First-principles data

Crystal, Case, Theory, Remark, Result
Ta(NH2)Cl4* dissociation into TaCl4* + NH2* on the nitrogen-terminated (10-11) surface of ε-TaN, -, RPBE//rev-vdW-DF2, this method puts whole depositions too far uphill; a bond is so stretched that an adsorbate may be little more than its pieces, reaction energy (each species adsorbed separately) -1.19 eV
"SiCO glass without hydrogen (carbon content 9 at.%, represented by Si42C10O64)", "reaction Si-O + HF → Si-F + H-O of one molecule with one Si-O bond, attack on Si bonded to 4 O, cleaving one typical 1.63 Å bond to O that bridges 2 Si at 134°", r2SCAN on r2SCAN+rVV10 geometries, the same calculation in r2SCAN+rVV10 missed its lab check on reaction energies; the glass is a bond-switching model; the attacked bond doesn't fully break, "reaction energy (from the free gas and the empty glass, negative if favourable) 0.30 eV"
"H-transfer step from adsorbed CCHCHCHCHO to the Rh(211) surface, CCHCHCHCHO* → CCHCHCHCO* + H*", -, optB88-vdW//rev-vdW-DF2, not checked against measurements, reaction energy (each species adsorbed separately) -0.28 eV
"dehydrated amorphous SiO2 with 1.4 free OH groups per nm² and strained, exposed Si atoms", "reaction AsH3 → AsH2* + H* (with the H going to the surface's O, opening one of the surface's Si-O bonds), slab cell with a surface area of 1.45 nm²", ωB97M-V//r2SCAN+rVV10, not checked against measurements; one patch of a glass that a learned potential made; the slab has a lower form, reaction energy (from the separated reactants to the adsorbed products) -1.23 eV
amorphous Si3N4 with 4.3 NH2 and 4.3 NH per 100 Å² of surface, "reaction [C8H17O3P]H* + MoCl5 → [C8H17O3P]MoCl4* + HCl at a full inhibitor layer of octylphosphonic acid (bound by OctPO3H2 + NH2* → PC8H18O3* + NH3; 4.3 per nm²), slab cell with a surface area of 1.16 nm²", HSE06-D3(BJ)//r2SCAN+rVV10, not checked against measurements; a chelated product may be lower; its edge-sharing tetrahedra may be unusually reactive; one patch of a glass that a learned potential made; the slab has a lower form, reaction energy (from the separated reactants to the separated products) 1.86 eV
reaction Si2* → 2 Si* on Si-terminated C54-TiSi2(111), -, rev-vdW-DF2, not checked against measurements; the surface itself rearranges, reaction energy (each species adsorbed separately) 0.43 eV
Si2N2O with an amorphous structure, "reaction Si-O + H2 → Si-H + H-O of one molecule with one Si-O bond, averaged over 3 representative bonds", r2SCAN on r2SCAN+rVV10 geometries, the same calculation in r2SCAN+rVV10 missed its lab check on reaction energies; a learned potential made the glass; at some sites the attacked bond doesn't fully break, "reaction energy (from the free gas and the empty glass, negative if favourable) 2.21 eV"
"I-transfer step from adsorbed WOI to the W(110) surface, WOI* → WO* + I*", -, RPBE//rev-vdW-DF2, this method puts whole depositions too far uphill, reaction energy (each species adsorbed separately) 0.36 eV
Mo(NH3)(PF3)* dissociation to Mo(NH2)(PF3)* and H* on the Mo/N termination of β-Mo2N(001), -, rev-vdW-DF2, this method puts whole depositions too far uphill, reaction energy (each species adsorbed separately) -1.04 eV
reaction Ru(hfac)(CO)* → Ru(hfac)* + CO* on Ru(0001), hfac: hexafluoroacetylacetonate, rev-vdW-DF2, this method puts whole depositions too far uphill, reaction energy (each species adsorbed separately) 0.07 eV
breakdown of CC(O)C(O)O already adsorbed on copper (111) into CCO* and CO2*, -, RPBE//rev-vdW-DF2, not checked against measurements, reaction energy (each species adsorbed separately) -2.22 eV
SiHF(ads) → SiF(ads) + H(ads) on Si-terminated NbSi2(10-12), -, r2SCAN+rVV10//rev-vdW-DF2, not checked against measurements; the surface itself rearranges, reaction energy (each species adsorbed separately) -0.45 eV
"N-transfer step from adsorbed CH3CN to the Ir(111) surface, CH3CN* → CH3C* + N*", -, RPBE//rev-vdW-DF2, not checked against measurements, reaction energy (each species adsorbed separately) -0.84 eV
amorphous Al2O3 with 7.2 OH per nm², "reaction AsH3 → AsH2* + H*, 1.11 nm² cell", optB88-vdW//r2SCAN+rVV10, not checked against measurements; one patch of a glass that a learned potential made; the slab has a lower form, reaction energy (from the separated reactants to the adsorbed products) 1.16 eV
elementary step CH2C(O)O* + O* → CHC(O)O* + OH* on Mo(321), -, RPBE//rev-vdW-DF2, not checked against measurements, reaction energy (each species adsorbed separately) 0.23 eV
"Si0.5Ge0.5(100)-(2×1), with one H on each dimer atom", "etch step H(g) → H (on its neighbour Ge), with the surface's Ge-Ge parted (the first reaction of H• near the Ge-Ge back bond of (*Ge)2(*SiH)GeH), 1.22 nm² cell", HSE06-D3(BJ)//r2SCAN+rVV10 with a ωB97M-V cluster correction, not checked against measurements; one random arrangement of the alloy, reaction energy (from the separated reactants to the product) -1.00 eV
a-InGaZnO4 slab with 6.9 surface OH per nm², "reaction [C6H6N]* + HfCl4 → Cl* + [C6H6N]HfCl3 at a full inhibitor layer of aniline (bound by aniline + OH* → C6H6N* + H2O; 4.3 per nm²), less one molecule per cell,, slab cell with a surface area of 1.16 nm²", optB88-vdW//r2SCAN+rVV10, not checked against measurements; one patch of a glass that a learned potential made; the slab has a lower form, reaction energy (from the separated reactants to the adsorbed products) -0.59 eV
the reaction Ru(EtCp)2* → Ru(cyclo[C(CHCH3)CHCHCHCH])(EtCp)* + H* on Al-terminated RuAl(100), -, RPBE//rev-vdW-DF2, this method puts whole depositions too far uphill; a bond is so stretched that an adsorbate may be little more than its pieces, reaction energy (each species adsorbed separately) -0.08 eV
the reaction CH3O* → CH3* + O* on Si-terminated tetragonal MoSi2(112), -, rev-vdW-DF2, not checked against measurements, reaction energy (each species adsorbed separately) -0.94 eV
splitting of AlH(CH3)* into AlH* and CH3* on the Al3Ta(110) surface with aluminum as the outermost layer, -, r2SCAN+rVV10//rev-vdW-DF2, this method puts whole depositions too far uphill, reaction energy (each species adsorbed separately) 0.95 eV
Si(100)-(2×1):H with one H on each dimer atom, "etch step (*Si)2SiCl2 + Cl(g) → (*Si)SiCl3 + *Si• (Cl• breaking the Si-Si back bond; once the site has reacted with 1 HCl), A = 1.18 nm² per surface cell", r2SCAN+rVV10, not checked against measurements; the path was followed in a higher electronic state; without the halogen atom's spin-orbit coupling, reaction energy (from the separated reactants to the product) -1.96 eV
"hydroxylated monoclinic ZrO2(-111), with 4.5 bridging OH per nm²", "reaction O-H* + HfCp(NMe2)3 → O-Hf(C5H5)(NMe2)2* + HNMe2 (HfCp(NMe2)3 = (cyclopentadienyl)tris(dimethylamido)hafnium), 1.33 nm² cell", optB88-vdW//r2SCAN+rVV10, not checked against measurements, reaction energy (from the separated reactants to the adsorbed products) -3.97 eV; reaction energy (from the separated reactants to the separated products) -2.56 eV; desorption energy of the gaseous product 1.40 eV
step Al(CH3CH(CH2)CH3)Cl2* → AlCl2* + CH3CH(CH2)CH3* on the Al/Sc-terminated Al3Sc(111) surface, -, r2SCAN+rVV10//rev-vdW-DF2, this method puts whole depositions too far uphill, reaction energy (each species adsorbed separately) 0.23 eV
"Ge(001)-(2×1):Cl surface, apart from the reacting sites", "reaction Si3H8(g) → Si2H5* + SiH3* (dissociative adsorption) at the two atoms of one dimer (bare Ge and bare Ge), lateral cell area of 2.56 nm²", r2SCAN+rVV10, not checked against measurements; one fragment hasn't reached its own site; other bonds change too, reaction energy (from the separated reactants to the product) -0.72 eV
reaction Al(CH3CH(CH2)CH3)(dmap)* → Al(CH3CH(CH2)CH3)* + dmap* on Al/Ni-terminated NiAl(110), dmap: 1-dimethylamino-2-propoxide, RPBE//rev-vdW-DF2, this method puts whole depositions too far uphill, reaction energy (each species adsorbed separately) 0.80 eV
dissociation of adsorbed CHC into adsorbed C2 and an adsorbed H atom on Si-terminated MnP-type RhSi(011) (axes b < a < c), -, RPBE//rev-vdW-DF2, not checked against measurements, reaction energy (each species adsorbed separately) 0.87 eV
"H-transfer step from adsorbed CHC to the Co(0001) surface, CHC* → C2* + H*", -, rev-vdW-DF2, not checked against measurements, reaction energy (each species adsorbed separately) 0.48 eV
"α-AlF3(01-12), 5c site", "ligand transfer F* + Sn(acac)2 → acac* + SnF(acac), which hands acac to a top Al atom (originally bonded to 5 F), A = 1.92 nm² per surface cell", rev-vdW-DF2//r2SCAN+rVV10, not checked against measurements, "reaction energy (from the separated reactants to the separated products) -1.34 eV; reaction energy (from the separated reactants to the adsorbed products, before desorption) -2.24 eV; desorption energy of the gaseous product 0.90 eV"
OH-terminated a-MoO3 (4.1 OH/nm²) as a model for molybdenum native oxide, "reaction Ru(tmm)(CO)3 → C7H5O3Ru* + H* (by C-H scission; Ru(tmm)(CO)3 = tricarbonyl(trimethylenemethane)ruthenium), slab cell with a surface area of 1.46 nm²", HSE06-D3(BJ)//r2SCAN+rVV10, not checked against measurements; one patch of a glass that a learned potential made, reaction energy (from the separated reactants to the adsorbed products) -1.51 eV
surface step WOF4* + Si* ⟶ WOF3* + SiF* on tetragonal WSi2(112) terminated by Si, -, r2SCAN+rVV10//rev-vdW-DF2, this method puts whole depositions too far uphill; the surface itself rearranges, reaction energy (each species adsorbed separately) -2.19 eV
bare TiN(100) surface, "reaction [C6H5N]H* + MoF6 → [C6H5N]MoF5* + HF at a full inhibitor layer of aniline (bound by aniline → C6H6N* + ½ H2; 4.5 per nm²), slab cell with a surface area of 1.78 nm²", r2SCAN+rVV10, not checked against measurements, reaction energy (from the separated reactants to the adsorbed products) -0.38 eV; reaction energy (from the separated reactants to the separated products) -0.66 eV
clean Pt(111) surface, "reaction Hf(NMe2)4 → Hf(NMe2)3* + NMe2* (Hf(NMe2)4 = tetrakis(dimethylamido)hafnium) at a full inhibitor layer of 3-hexyne (bound by hexyne → C6H9* + ½ H2; 3.0 per nm²), less one molecule per cell,, slab cell with a surface area of 1.67 nm²", rev-vdW-DF2//r2SCAN+rVV10, not checked against measurements, reaction energy (from the separated reactants to the adsorbed products) 0.84 eV